Calculations on AlMg4NbO8 [F-43m] with HSE06 hybrid DFT yield a calculated largest gap near E_F of 5.345 eV and a calculated energy gap between occupied and unoccupied states of 5.345 eV.
Calculations on a Tl-for-In substitution in bismuth indate [R3c] (1-in-8 replacement) with optB88-vdW yield a calculated largest gap near E_F of 2.539 eV and a calculated energy gap between occupied and unoccupied states of 2.539 eV.
Calculations on lead tetraborate [Pmn21] with HSE06 hybrid DFT yield a calculated largest gap near E_F of 5.614 eV and a calculated energy gap between occupied and unoccupied states of 5.614 eV.
Calculations on Ca substituting for Mg in MgLa2MnO6 [R-3] (1 in 4) with HSE06 hybrid DFT yield a calculated largest gap near E_F of 3.712 eV, a calculated energy gap between occupied and unoccupied states of 3.712 eV, a total magnetic moment per cell of 12 μB and a largest atomic spin magnetic moment of 2.717 μB.
Calculations on a Cu-for-Ge substitution in double perovskite GeLa2MgO6 (1-in-4 replacement) with r2SCAN meta-GGA yield a calculated largest gap near E_F of 3.311 eV and a calculated energy gap between occupied and unoccupied states of 0.000 eV.
With HSE06 hybrid DFT, we obtain for S substituting for O (next to 4 Cd) in MgCd4O5 [I-4] (1 in 20) a calculated largest gap near E_F of 1.572 eV and a calculated energy gap between occupied and unoccupied states of 1.572 eV.
With HSE06 hybrid DFT, we obtain for Fr2Se2Zn [Ibam] a calculated largest gap near E_F of 2.624 eV and a calculated energy gap between occupied and unoccupied states of 2.624 eV.
With HSE06 hybrid DFT, we obtain for Cs3O5Re [Cmcm] a calculated largest gap near E_F of 4.193 eV and a calculated energy gap between occupied and unoccupied states of 4.193 eV.
Calculations on CuF5Hg [P-1] with LC-ωPBE (remark: doubtful) yield a calculated largest gap near E_F of 7.195 eV.
Calculations on a P-for-Te substitution (site 3 of 4) in MgS3Te4Zn6 [Cm] (1-in-12 replacement) with HSE06 hybrid DFT yield a calculated largest gap near E_F of 1.910 eV and a calculated energy gap between occupied and unoccupied states of 0.000 eV.
Calculations on a Zn-for-Ga substitution (site 2 of 2) in Al3Ga4Sb7 [R3] (1-in-8 replacement) with rev-vdW-DF2 yield a calculated largest gap near E_F of 0.565 eV and a calculated energy gap between occupied and unoccupied states of 0.000 eV.
With HISS, we obtain for Ga4Al3P7 [I-4m2] a calculated largest gap near E_F of 2.573 eV and a calculated energy gap between occupied and unoccupied states of 2.573 eV.